DFT results

| Compound | Space group | Method | Fermi-level density of states [per eV per atom] |
|---|---|---|---|
| Al5Co4Mn6 | I4/mmm | DFT-r2SCAN | 0.33 |